Simulation summary

[r2SCAN] PaRbN2 (10-14) surface [R-3m]: surface energy = 0.63 J/m²
[HSE06] Ca3Ba6SiSb2N2 [P-3m1]: calculated band gap = 0.00 eV
[PBEsol] Al3CuLa [I4mm]: bulk modulus = 88 GPa
[r2SCAN+rVV10] Be7C2N2 [P-4m2]: density = 2.56 g/cm³, cohesive energy = 5.39 eV/atom